Computed values

BEEF-vdW on rev-vdW-DF2 geometries gives an ordered monolayer of the thiol C11H24S (R-SH → RS* + ½ H2, R = undecyl) on unmodified copper (100) (3.94 molecules/nm², 1 per cell) (remark: not checked against measurements) a Φ_bare of 4.73 eV.